DFT results

[PBEsol on rescaled r2SCAN geometries] TaN (#225), freestanding [110]-oriented nanowire, 0.42 nm in diameter,, 4 atoms per repeat, as Ta2N2, 300 K, current along the wire (remark: not checked against measurements; another spin state competes): G_ball = 2.00 G₀, ballistic conductance normalised to cross-sectional area = 1.14 ×10¹⁵ S/m², ballistic conductance per unit area relative to bulk = 0.686, CRTA conductivity divided by the bulk value at identical τ = 0.375, percentage of ballistic conductance carried by majority-spin electrons = 68 %
[RPBE on rescaled r2SCAN geometries] HfSi2 (Cmcm), free-standing 0.82 nm diameter [100] nanowire, 12 atoms per repeat, as Hf4Si8, 300 K, current along the wire (remark: not checked against measurements; partly reconstructed from the ideal cut): G_ball = 3.10 G₀, ballistic conductance normalised to cross-sectional area = 0.443 ×10¹⁵ S/m², ballistic conductance per unit area relative to bulk = 1.17, CRTA conductivity divided by the bulk value at identical τ = 0.539